Computed values

| Formula | Space group | Theory | Electronic density of states at the Fermi level N(E_F) [per eV per atom] |
|---|---|---|---|
| AuF5 (gold pentafluoride) | C2/c, monoclinic | r²SCAN+rVV10 | 0.47 |
| YScMgRu | P4mm, tetragonal | r²SCAN | 0.53 |
| Ca5Rh2Zn5 | C2/m, monoclinic | r²SCAN | 0.50 |
| LaSc2Ir2 | I4/mmm | r²SCAN | 0.59 |
| NbFeB4 | P6/mmm, hexagonal | r²SCAN | 0.28 |
| Mg7IrPt2 | P3m1, trigonal | r²SCAN | 0.32 |
| Mg5RhPt6 | Immm | r²SCAN | 0.37 |
| Sr6IrIn2 | P21/c, monoclinic | r²SCAN | 0.54 |